CCSD(T)//ωB97X-D3(BJ) gives the gas-phase dissociative electron attachment e⁻ + C2F5Cl → C2F5⁻ + Cl (parent molecule: chloropentafluoroethane) (remark: not checked against measurements) a reaction threshold energy from thermochemistry at 0 K of 1.71 eV.
r2SCAN on r2SCAN+rVV10 geometries predicts that Y-doped 180° (010) domain wall (Y on the Hf site) in the polar orthorhombic Pca2_1 phase of Hf0.5Zr0.5O2 (same tetragonal pattern in both domains, no polar-layer offset, cation species alternating by plane along [001], defect charge -1, site (0, 0, 0) of the nonpolar parent cell, wall area per defect 53 Å²) (remark: not checked against measurements; the wall is held partway through a step, so it depends on the defects' spacing; uncorrected for its images' field, which can attract the wall) has a defect–domain-wall binding energy (positive = attractive) of 0.056 eV.
r2SCAN + Landauer transport gives the Σ9 (7 7 10)/(-1 -1 14)[1-10] asymmetric tilt grain boundary in bcc W (remark: this method missed its lab check; may not be converged) an area-specific resistance of 1.74 fΩ m², an average reflection probability R for electrons incident from the (7 7 10) grain of 59.1 %, an average reflection probability R for electrons incident from the (-1 -1 14) grain of 61.0 % and a Landauer G/A of 0.3442 ×10¹⁵ S/m².
HSE06-D3(BJ)//r2SCAN+rVV10 with a ωB97M-V cluster correction gives the reaction O-MoCl4* + AlEt3 → O-MoEtCl3* + AlEt2Cl (ligand swap with a co-reactant; following O-H* + MoCl5 → O-MoCl4* + HCl; the grafted Mo is bonded to one O of the surface) on α-cristobalite SiO2(101) with 4.9 single silanols per nm² (1.63 nm² cell) (remark: not checked against measurements) an overall reaction energy, from separated reactants to separated products of -1.16 eV, a reaction energy to the adsorbed product state, referenced to the separated reactants, before desorption of -2.52 eV and an energy required to desorb the gaseous product of 1.36 eV.
HISS predicts that a Si vacancy near the interface of Si4O5N2 on Si(001) (0.6 Å into the Si from interface 2, at a site bonded to 2 O + 2 Si, Fermi level at the VBM of Si, against Si) (remark: one site in one model; includes a wider rearrangement of the stack; not checked against measurements) has a ΔHf (q = +2) of 3.68 eV and a ΔHf (q = 0) of 3.51 eV.
B2GP-PLYP-D3(BJ)//ωB97X-D3(BJ) gives the gas-phase dissociative ionization e⁻ + SnMe2(OMe)2 → SnMe2(OMe) + OCH3⁺ (rearranged) + 2 e⁻ (remark: not checked against measurements) a reaction threshold energy from thermochemistry at 0 K of 10.66 eV.
scalar-relativistic LDA predicts that an isolated neutral Tc–Au atom pair (pair energy minus the sum of the isolated-atom energies, lowest state found) (remark: not checked against measurements) has a pair potential V(r) at r = 0.9 Å of 420.3 eV, a pair potential V(r) at r = 1 Å of 255.4 eV, a pair potential V(r) at r = 1.1 Å of 157.7 eV, a pair potential V(r) at r = 1.2 Å of 98.38 eV, a pair potential V(r) at r = 1.3 Å of 61.54 eV and a pair potential V(r) at r = 1.4 Å of 38.46 eV.
r2SCAN-D4//ωB97X-D3(BJ) gives the Cl⁻ + WF2Cl2⁺ ion-pair channel of gas-phase WF2Cl3 under electron impact (remark: not checked against measurements) a reaction threshold energy from thermochemistry at 0 K of 8.03 eV.